Calculated properties

LDA predicts that InSn2Te3 (space group P-3m1) has an average DOS within approximately ±0.2 eV of the Fermi level of 0.430 states/eV per atom.
PBEsol gives Y2ScAu (space group Imm2) an average DOS within approximately ±0.2 eV of the Fermi level of 1.037 states/eV per atom and a mean carrier speed at the Fermi energy of 2.602 10⁵ m/s.
LDA predicts that a 2D sheet of NbSn2S6 (space group P-31m) (layer number N = 1) has an average DOS within approximately ±0.2 eV of the Fermi level of 0.240 states/eV per atom.
WC gives a Zr3PtPd2Al3(10-10) slab (space group P-62m) (11.9 Å thick) an average DOS within approximately ±0.2 eV of the Fermi level of 0.733 states/eV per atom.
OFR2 gives a Ca3Mg4(101) slab (space group I4/mmm) (11.1 Å thick) (remark: doubtful) an average DOS within approximately ±0.2 eV of the Fermi level of 0.730 states/eV per atom.
r²SCAN gives Sc5PtIn4 (space group P4/mmm) an average DOS within approximately ±0.2 eV of the Fermi level of 0.746 states/eV per atom.
PBEsol predicts that a MnFe2Ni(100) slab (space group I4/mmm) (5.2 Å thick) (remark: doubtful) has an average DOS within approximately ±0.2 eV of the Fermi level of 1.356 states/eV per atom, a spin polarization ratio near the Fermi energy of -36.64 % and a maximum local spin moment of 3.212 Bohr magnetons.
r2SCAN+SOC gives a BaMgAuZn(11-20) slab (space group R3m) (4.7 Å thick) an average DOS within approximately ±0.2 eV of the Fermi level of 0.638 states/eV per atom.
r2SCAN+SOC gives Y3GeTe2 (space group P-3m1) an average DOS within approximately ±0.2 eV of the Fermi level of 0.324 states/eV per atom.
HSE06 predicts that a Mg2La3In4(110) slab (space group C2/m) (9.0 Å thick) has an average DOS within approximately ±0.2 eV of the Fermi level of 0.431 states/eV per atom.
r²SCAN predicts that a Cu2Zn3(100) slab (space group Fdd2) (8.7 Å thick) has an average DOS within approximately ±0.2 eV of the Fermi level of 0.300 states/eV per atom.
r²SCAN gives an Ag4Cu(001) slab (space group Cmcm) (6.0 Å thick) (remark: doubtful: the k-mesh, or the interpolation on it, may be too coarse) an average DOS within approximately ±0.2 eV of the Fermi level of 0.341 states/eV per atom.
HSE06 gives a Mg2LaZn4(100) slab (space group I4/mmm) (3.5 Å thick) an average DOS within approximately ±0.2 eV of the Fermi level of 0.687 states/eV per atom.
r2SCAN+SOC predicts that a Ti3TaSn2(10-10) slab (space group P-3m1) (16.1 Å thick) has an average DOS within approximately ±0.2 eV of the Fermi level of 0.817 states/eV per atom.
r²SCAN gives a SrNiAgGe(100) slab (space group P4/nmm) (4.0 Å thick) an average DOS within approximately ±0.2 eV of the Fermi level of 0.904 states/eV per atom.
HSE06 predicts that MgHf2C (space group R-3m) has an average DOS within approximately ±0.2 eV of the Fermi level of 0.358 states/eV per atom and a mean carrier speed at the Fermi energy of 4.526 10⁵ m/s.